First-principles data

monoclinic Ba₂ThBe₂As₄ (C2/m, monoclinic) by r2SCAN+rVV10 shifted to the HSE06 gap => n (λ = 589 nm, E at 32° to c) 3.57, refractive index at 589 nm in a direction 11° from the a axis 3.88, real part of the refractive index for E ∥ b at 589 nm 3.99
trigonal MgPuBr₆ (P3̄1m, trigonal) by r2SCAN+rVV10 shifted to the HSE06 gap => real part of the refractive index at 589 nm with the electric field perpendicular to c 2.01, refractive index nc at 589 nm 2.37
triclinic NiFe₃V₂(PO₄)₆ (P1, triclinic) by r2SCAN+U shifted to the HSE06 gap => refractive index at 589 nm in a direction 47° from the b axis 1.95, n (λ = 589 nm, E at 43° to c) 2.07, refractive index at 589 nm in a direction 24° from the a axis 2.17
monoclinic Cs₂RbNpBr₆ (P2₁/c, monoclinic) by r2SCAN+rVV10 shifted to the HSE06 gap => refractive index at 589 nm in a direction 14° from the a axis 1.67, n (λ = 589 nm, E at 20° to c) 1.68, real part of the refractive index for E ∥ b at 589 nm 1.69
monoclinic C₁₃H₁₄BrNO₃ (C2, monoclinic) by r2SCAN+rVV10 shifted to the HSE06 gap => n (λ = 589 nm, E at 47° to c) 1.67, real part of the refractive index for E ∥ b at 589 nm 1.73, refractive index at 589 nm in a direction 21° from the a axis 1.76
monoclinic Li₄RhSbO₆ (C2, monoclinic) by r2SCAN shifted to the HSE06 gap => index of refraction at 589 nm for light polarized perpendicular to the ab-plane 1.94, real part of the refractive index for E ∥ b at 589 nm 2.06, index of refraction for a-polarized light (589 nm) 2.06
tetragonal K₅NpO₄(O₂)₂ (I4̄, tetragonal) by r2SCAN shifted to the HSE06 gap with spin–orbit coupling => real part of the refractive index at 589 nm with the electric field perpendicular to c 1.90, refractive index nc at 589 nm 2.22
orthorhombic RbKPb₂F₆ (Amm2, orthorhombic) by r2SCAN shifted to the HSE06 gap with spin–orbit coupling => index of refraction for a-polarized light (589 nm) 1.70, real part of the refractive index for E ∥ b at 589 nm 1.69, refractive index nc at 589 nm 1.67